Pt₃B (P6₃22), Al_B defect, 1 of 6 replaced
functional: r2SCAN meta-GGA
unit-cell parameter a: 5.268 angstrom
lattice parameter c: 4.748 angstrom
average distance from the dopant site to its 6 nearest neighbors: 2.363 angstrom
relative change in volume per atom: 4.168 %